DFT results

HSE06-D3(BJ)//r2SCAN+rVV10 predicts that the reaction O-Ni(iPr-amd)* + H2 → O-NiH* + HiPr-amd (co-reactant's ligand exchange; following O-H* + Ni(iPr-amd)2 → O-Ni(iPr-amd)* + HiPr-amd; the grafted Ni is bonded to one O and one OH of the surface; iPr-amd = N,N'-diisopropylacetamidinato) on α-cristobalite SiO2(101) with 4.9 single silanols per nm² (1.63 nm² cell) (remark: r2SCAN+rVV10 missed its lab check on barriers; a spin crossing wasn't calculated; the reference surface isn't in its lowest form; the reference surface relaxed to a lower form; the saddle may be that of another motion; the surface has already gained unpaired spins) has a transition-state energy relative to the adsorbed state of 1.02 eV.